Computed values

crystal, space group, theory, remark, result
Ba8Rh3Pd, R-3m, r²SCAN+rVV10, -, principal EFG component V_zz at the Rh site -3.20 ×10²¹ V/m²; Rh-site field-gradient asymmetry parameter 0.11; principal EFG component V_zz at the Pd site -4.02 ×10²¹ V/m²; Pd-site field-gradient asymmetry parameter 0.00; modulus of the palladium nuclear quadrupole coupling e²Qq/h 64.2 MHz; highest NQR transition frequency for Pd 19.3 MHz
SrAgGe, P-6m2, r2SCAN, -, principal EFG component V_zz at the Ge site 10.7 ×10²¹ V/m²; Ge-site field-gradient asymmetry parameter 0.00; modulus of the germanium nuclear quadrupole coupling e²Qq/h 50.7 MHz; highest NQR transition frequency for Ge 8.46 MHz
magnesium orthosilicate, Fddd, r2SCAN, -, elastic modulus c11 199 GPa; elastic modulus c12 48.9 GPa; elastic modulus c13 115 GPa; elastic modulus c22 283 GPa; elastic modulus c23 44.3 GPa; elastic modulus c33 326 GPa
NaCr(CO3)2, R-3, r²SCAN+U, -, spontaneous magnetization 0.34 T
MgCdO2, R-3m, r2SCAN, -, elastic modulus c11 259 GPa; elastic modulus c12 96.2 GPa; elastic modulus c13 97.2 GPa; elastic modulus c33 293 GPa; elastic modulus c44 67.4 GPa; elastic modulus c14 -5.5 GPa
Sc5Ru4Ga, P4/mmm, r2SCAN, -, CIELAB lightness 72; CIELAB a* -4; b* 3; chroma C* 5
PbY2Br2, R-3m, r²SCAN+rVV10, -, N(E_F) with SOC 0.10 per eV per atom
CuTiPS5, P-1, r²SCAN+rVV10, -, in-plane electron effective mass 1.4 m₀; m_e* (DOS) 2.4 m₀; N_C (300 K) 9.6e+19 cm⁻³; energy of the next conduction band above the lowest one 0.01 eV; valence-band hole effective mass 2.4 m₀; in-plane m_h* 1.6 m₀
Mn2CuGe2, Pmma, r2SCAN, "metallic, and in good metals electrons carry most of the heat", "K/μ 1.57; v_l 4.94 km/s; shear-wave speed c_s 2.90 km/s; mean sound velocity v_m 3.21 km/s; Debye temperature (Θ_D) 392 K; κ_L,min 1.0 W/mK"
YZrNi4, F-43m, r2SCAN, -, reflectivity for light of wavelength 450 nm 54 %; reflectivity for light of wavelength 550 nm 65 %; reflectivity for light of wavelength 633 nm 70 %; reflectivity for light of wavelength 650 nm 70 %
ZnTi2O2(PO4)2, Fdd2, r²SCAN shifted to the HSE06 gap, -, refractive index n along [100] at λ = 589 nm 1.99; refractive index for 589 nm light polarised parallel to the b-axis 1.86; refractive index at 589 nm for light polarized along c 1.96
Y6NiBi2, P-62m, r²SCAN+rVV10, -, density of states at the Fermi level 0.55 per eV per atom